Calculated properties

Q: What does r2SCAN+rVV10 give for a shorted capacitor of wurtzite ZnO (0001) between Pt(111) electrodes (8 cation planes thick, fcc Pt strained to fit the film, abrupt single-domain model, at the interface that the polarization points away from) (remark: not checked against measurements)?
A: The areal density of O(film)–Pt(electrode) contacts is 11.1 per nm², the smallest interatomic separation between film-side O and electrode-side Pt is 2.17 angstrom, the mean contact distance d(O_film–Pt_electrode) is 2.17 angstrom, the areal density of Zn(film)–Pt(electrode) contacts is 3.7 per nm², the smallest interatomic separation between film-side Zn and electrode-side Pt is 2.65 angstrom and the mean contact distance d(Zn_film–Pt_electrode) is 2.65 angstrom.

Task: estimate the r2SCAN+rVV10 result for the Pt(001)/P4mm-BaTiO3(001)/Pt(001) junction in short circuit (21 cation planes thick, ending in TiO2, fcc Pt strained to fit the film, abrupt single-domain model, at the interface that the polarization points away from) (remark: not checked against measurements).
Answer: areal density of O(film)–Pt(electrode) contacts 12.7 per nm², smallest interatomic separation between film-side O and electrode-side Pt 2.11 angstrom, mean contact distance d(O_film–Pt_electrode) 2.11 angstrom, areal density of Ti(film)–Pt(electrode) contacts 25.4 per nm², smallest interatomic separation between film-side Ti and electrode-side Pt 2.91 angstrom and mean contact distance d(Ti_film–Pt_electrode) 2.91 angstrom

Task: estimate the r2SCAN+rVV10 result for a shorted capacitor of polar (Pca21) Hf0.5Zr0.5O2 (001) between Pt(111) electrodes (8 cation planes thick, ordered alloy, fcc Pt strained to fit the film, abrupt single-domain model, polarization counted from cubic fluorite, at the interface that the polarization points away from) (remark: not checked against measurements; the electrode is strained by up to 5.7%; an electrode reconstructed).
Answer: areal density of O(film)–Pt(electrode) contacts 7.6 per nm², smallest interatomic separation between film-side O and electrode-side Pt 1.98 angstrom, mean contact distance d(O_film–Pt_electrode) 1.98 angstrom, areal density of Zr(film)–Pt(electrode) contacts 11.4 per nm², smallest interatomic separation between film-side Zr and electrode-side Pt 3.30 angstrom and mean contact distance d(Zr_film–Pt_electrode) 3.50 angstrom

Q: What does r2SCAN+rVV10 give for a shorted capacitor of tetragonal (P4mm) PbTiO3 (001) between Pt(001) electrodes (17 cation planes thick, ending in PbO, at -3% biaxial strain, fcc Pt strained to fit the film, abrupt single-domain model, at the interface that the polarization points away from) (remark: not checked against measurements)?
A: The areal density of O(film)–Pt(electrode) contacts is 7.1 per nm², the smallest interatomic separation between film-side O and electrode-side Pt is 1.96 angstrom, the mean contact distance d(O_film–Pt_electrode) is 1.96 angstrom, the areal density of Pb(film)–Pt(electrode) contacts is 7.1 per nm², the smallest interatomic separation between film-side Pb and electrode-side Pt is 2.85 angstrom and the mean contact distance d(Pb_film–Pt_electrode) is 2.85 angstrom.